DFT results

| compound | symmetry | method | ΔHf [eV per atom] |
|---|---|---|---|
| BaPbLaPO6 | F-43m | RPBE | -2.15 |